DFT results

r2SCAN+U predicts that Ru2VO6 [P21] has a magnetic moment of 0.00 μ_B/atom.